{"formula": "GaAlN2", "sg": "P3m1", "case": "+1.5% uniaxial strain along [0001]", "xc": "PBE", "volume [Å³/atom]": 11}